the reaction CH3NC(CH3)NCH2* → CH3NC(CH3)NCH* + H* on Al/Rh-terminated RhAl(110) | r²SCAN+rVV10//rev-vdW-DF2 (remark: the same calculation in rev-vdW-DF2 missed its lab check) | E_TS − E_IS, with the adsorbed reactant as initial state 0.69 eV | energy of the activated complex relative to the reactant in the gas phase -2.17 eV
TiN(111) slab capped by a complete O plane in place of the next N plane, with one O–H bond per three capping O atoms, N atom (in C2H8N, which has no bond to the surface; bonded to 2 H and 2 C; donating 2 H bonds to O) of reacted HNMe2 (turned into C2H8N (with H from the slab, with no bond to the surface)), surface coverage 1.08 nm⁻² | r²SCAN+rVV10 (remark: an idealized termination; other products may be lower) | min. N-H bond distance 1.05 Å | largest bonded N–H distance 1.07 Å | internuclear distance of the nitrogen-carbon bond 1.47 Å | minimum hydrogen–acceptor distance in hydrogen bonds donated to oxygen 1.56 Å | vertical offset Δz from the highest non-H atom of the pre-adsorption surface 2.1 Å
conversion of adsorbed CH₂CHCHCH₂ and adsorbed oxygen into adsorbed CH₂CHCCH₂ and adsorbed OH on Ru(10-15) | harmonic transition-state theory on rev-vdW-DF2 (remark: this method missed its lab check on barriers) | log10(k_f/s⁻¹) at 200 °C, per site at unit coverages -6.9 | log10(k_f/s⁻¹) at 300 °C, per site at unit coverages -3.5 | log10(k_f/s⁻¹) at 400 °C, per site at unit coverages -1.0 | log10 of the backward rate constant in site⁻¹ s⁻¹ at 300 °C and unit coverages 1.9
cubic Ge [Fd-3m, No. 227], glide on (111) with slip vector 1/6[11-2], glide set | LDA on r²SCAN geometries (remark: not checked against measurements) | unstable stacking energy, atoms relaxed only perpendicular to the fault plane 1538 mJ/m² | generalized stacking fault energy (GSFE) at the end of the slip path, relaxed only normal to the fault plane 72.6 mJ/m²
amorphous InGaO_x (In/Ga = 1/1), Ga atom (bonded to 4 O; 3.43 Å from the defect) at interstitial H (charge +1; as a hydroxyl; nearest metals Ga at 2.5 Å, Ga at 2.6 Å, In at 2.7 Å, In at 3.0 Å and In at 3.0 Å) | LAK on r²SCAN geometries (remark: such values missed their lab check; a learned potential made the glass) | quadrupole interaction constant C_Q of the ⁷¹Ga nucleus 16.2 MHz
Si–C bond cleavage in the SiC or SiCO cluster model Si(OH)₃-CH₂CH₂SiH₃ by F⁻ in aqueous solution, 3 additional explicit water molecules, 1 M etchant, associative mechanism | ωB97M-V/SMD//B3LYP-D4 (remark: this method missed its lab check) | complexation free energy at 25 °C (reactant complex minus separated reactants) 14.8 kJ mol⁻¹ | Gibbs free energy of the first transition state (Si-F bond formation) relative to the separated reactants at 25 °C 52.7 kJ mol⁻¹ | ΔG_IM relative to the sum of the isolated reactants (adduct intermediate, T = 25 °C) 38.5 kJ mol⁻¹ | Gibbs energy at 25 °C of the second transition state, where the Si–C bond is cleaved and hydrogen is transferred, referenced to infinitely separated reactants 166.2 kJ mol⁻¹ | Gibbs free energy of the product complex relative to the separated reactants at 25 °C -61.8 kJ mol⁻¹
fluorinated anatase TiO2(001), with 4.7 terminal F per nm², etch step HCl(g) → Cl (on 1 Ti) + H (on 1 O) (HCl splitting its H-Cl bond, starting over Ti and O), simulation cell with a 1.28 nm² cross-section parallel to the surface | RPBE//r²SCAN+rVV10 (remark: not checked against measurements; other bonds change too) | E(lowest product found) − E(separated reactants) for the same dissociation (product bonding may differ from the equation) 0.08 eV
the reaction SiI* + H* → HI* + Si* on Ni-terminated δ-Ni2Si(100) (axes b < a < c) | optB88-vdW//rev-vdW-DF2 (remark: not checked against measurements; a bond is so stretched that an adsorbate may be little more than its pieces; the surface itself rearranges) | ΔE_r (each adsorbed species calculated separately) 0.89 eV